According to revTPSS, Ni2GaSi3 [Pn-3m] has a crystal density of 5.68 g/cm3 and a Fermi-level density of states of 0.19 per eV per atom. At the r2SCAN+rVV10 level, Zn3SnAs2Te2 [P-4m2] shows a crystal density of 5.65 g/cm3, an energy above the lowest-energy combination of other phases of 5 meV atom⁻¹ and a cohesive energy Ec of 2.84 eV per atom. At the r2SCAN+rVV10 level, MoZn4In8Sn3Sb15Te [Pm] shows a crystal density of 5.70 g/cm3, an energy above the lowest-energy combination of other phases of 89 meV atom⁻¹, a cohesive energy Ec of 2.85 eV per atom and a Fermi-level density of states of 0.08 per eV per atom. According to r2SCAN meta-GGA, Li2TlBiMgSe4 [R3m] has a crystal density of 5.67 g/cm3, an energy above the lowest-energy combination of other phases of 30 meV atom⁻¹ and a cohesive energy Ec of 3.15 eV per atom.